Simulation summary

- bare Ru(0001), reaction Ru(EtCp)(dmpd) → C14H19Ru* + H* (by C-H scission; Ru(EtCp)(dmpd) = (2,4-dimethylpentadienyl)(ethylcyclopentadienyl)ruthenium) at a full inhibitor layer of butylphosphonic acid (bound by BuPO3H2 → PC4H10O3* + ½ H2; 5.7 per nm²), less one molecule per cell,, 1.57 nm² cell: r²SCAN+rVV10 (remark: an unconfirmed saddle; the reference layer relaxed to a lower form) transition-state Bader charge of the reacting Ru atom 0.07 e, transition-state Bader charge of the reacting C atom -0.09 e, transition-state Bader charge of the reacting H atom -0.07 e